Calculated properties

With DFT-r2SCAN, we obtain for B trapped at a vacancy of Ti in Ti2AlC [P63/mmc] (B next to 3 C, including the vacancy's formation, B taken from α-rhombohedral B, removed Ti referred to the pure element) (remark: not checked against measurements) a heat of solution without zero-point correction of 4.02 eV.

Calculations on the reaction MoO2Cl2* + H* → MoO2Cl* + HCl* on Mo/Si-terminated tetragonal MoSi2(110) with harmonic transition-state theory on RPBE//rev-vdW-DF2 (remark: probably too high; only an estimate, as no saddle converged) yield a log10 of the forward rate constant in site⁻¹ s⁻¹ at 200 °C and unit coverages of 1.2, a log10 of the forward rate constant in site⁻¹ s⁻¹ at 300 °C and unit coverages of 3.7, a log10 of the forward rate constant in site⁻¹ s⁻¹ at 400 °C and unit coverages of 5.4 and a 300 °C reverse rate constant per site at unit coverages, log10(k/s⁻¹) of 11.6.

Calculations on SiH4 on clean α-Al2O3(1-102) (undissociated, 0.82 molecules/nm²) with rev-vdW-DF2//r²SCAN+rVV10 (remark: not checked against measurements) yield an adsorption energy, defined as E(adsorbate/surface) − E(surface) − E(free adsorbate) of -0.68 eV.

With r²SCAN+rVV10, we obtain for the clean C(100)-(2×1) surface of diamond, with symmetric dimers, after uptake of 2.0 H atoms/nm² (1.01 nm² supercell) (remark: from a provisional projection; r2SCAN+rVV10's magnetism here may be an artefact) a ⟨ICOHP⟩ of H–C bonds, added H bound to 1 C of -8.34 eV and an average H–C ICOBI of added H atoms coordinated to 1 C of 0.91.

With r²SCAN molecular dynamics, we obtain for one impact of a neutral 25 eV Ar atom on chlorinated monoclinic HfO2(-111), with 2.3 terminal Cl and 6.9 bridging Cl per nm² (incident along the normal, aimed at a point 0.1 Å from the highest atom, which is Cl, on a line that passes 0.07 Å from Cl 2.1 Å above the top and 0.70 Å from Hf 0.2 Å below the top, slab at 0 K, depths below the host's highest atom, negative above it) (remark: one trajectory, not a mean) a projectile–nearest-atom separation at 1.2 fs of 3.67 Å, a projectile–nearest-atom separation at 7.1 fs of 3.02 Å, a projectile–nearest-atom separation at 13.1 fs of 2.38 Å, a projectile–nearest-atom separation at 19.4 fs of 1.81 Å, a projectile–nearest-atom separation at 24.4 fs of 1.63 Å and a projectile–nearest-atom separation at 39.8 fs of 2.36 Å.

Calculations on Ca/Hf co-substituted wurtzite GaN with cation-site fractions of 8.33% Ca and 8.33% Hf ((0001) thin film under -2% biaxial strain, one quasirandom Ga40Ca4Hf4N48 supercell) with DFT (LDA) (remark: the same calculation in r2SCAN+rVV10 missed its lab check) yield a high-frequency relative permittivity ε∞ perpendicular to c of 5.91 and an electronic contribution-only relative permittivity ε∞,33, 3 ∥ c of 6.22.

Calculations on NF3 on OH-terminated 4H-SiC(0001), all top-layer Si dangling bonds capped by OH (undissociated, 1.02 molecules/nm²) with ωB97M-V//r²SCAN+rVV10 (remark: not checked against measurements; an idealized termination) yield an adsorption energy, defined as E(adsorbate/surface) − E(surface) − E(free adsorbate) of -0.21 eV.

With HSE06 on r²SCAN geometries, we obtain for the recoil ejection of Cl from the surface of OH/H-terminated Si(100)-(2×1) (one of each per dimer, all OH on the same side of the row) after replacement of 1.7 OH per nm² by Cl (Cl bonded to 1 surface Si atom and 0.10 Å lower than the highest atom, initial velocity along the outward normal, 1.18 nm² supercell, T = 0 K) (remark: the same calculation in r2SCAN missed its lab check on differences between elements' cohesive energies) a neutral Cl removal energy at frozen geometry of 4.20 eV.